Simulation summary

| formula | space group | theory | result |
|---|---|---|---|
| Zn7GaAl4 | P-3m1 | DFT (r2SCAN) | mean Bader basin volume V_Bader of Zn 15.9 Å^3; mean Bader basin volume V_Bader of Ga 16.5 Å^3; mean Bader basin volume V_Bader of Al 13.6 Å^3 |
| La2YRh4Sb3 (lanthanum yttrium rhodium antimonide) | P-4m2 | DFT (r2SCAN) | plasma energy 2.65 eV; √⟨v_F²⟩ 3.07 ×10⁵ m/s; electrical resistivity times electron MFP 24.9 ×10⁻¹⁶ Ω m²; lowest Drude plasma frequency 2.55 eV; maximum Drude plasma frequency 2.70 eV; resistivity scaling figure of merit ρλ for the best axis 22.1 ×10⁻¹⁶ Ω m² |
| Ho10Mn13C18 | I-43m | DFT (r2SCAN) | shortest C–C distance 1.39 angstrom; shortest Mn–C distance 1.86 angstrom; shortest Mn–Mn distance 2.24 angstrom; shortest Ho–C distance 2.48 angstrom |
| V6Cr5Fe | Immm | DFT (r2SCAN) | V 3d orbital occupancy per atom 3.9; V 3d-band center vs. E_F (occupied states) -1.66 eV; Cr 3d orbital occupancy per atom 5.2; Cr 3d-band center vs. E_F (occupied states) -1.63 eV; Fe 3d orbital occupancy per atom 6.8; Fe 3d-band center vs. E_F (occupied states) -2.45 eV |
| W2TiSe2S4 | P3m1 | r2SCAN+rVV10 | imaginary part of the interband dielectric function at 0.5 eV 8.6; imaginary part of the interband dielectric function at 0.75 eV 8.3; imaginary part of the interband dielectric function at 1 eV 3.3; imaginary part of the interband dielectric function at 1.25 eV 3.0; imaginary part of the interband dielectric function at 1.5 eV 3.8; imaginary part of the interband dielectric function at 2 eV 3.7 |
| YAg2Zn4 | I4/mmm | DFT (r2SCAN) | atomic volume 17.1 Å³ per atom |
| SnSrGeBr6 | P42nm | r2SCAN+rVV10 | shortest Ge–Br distance 2.77 angstrom; shortest Sn–Br distance 2.96 angstrom; shortest Sr–Br distance 3.00 angstrom |
| NbPr3O4Cl6 | P63/m | DFT (r2SCAN) | mean Bader basin volume V_Bader of Pr 18.0 Å^3; mean Bader basin volume V_Bader of Nb 9.9 Å^3; mean Bader basin volume V_Bader of O 13.5 Å^3; mean Bader basin volume V_Bader of Cl 26.8 Å^3 |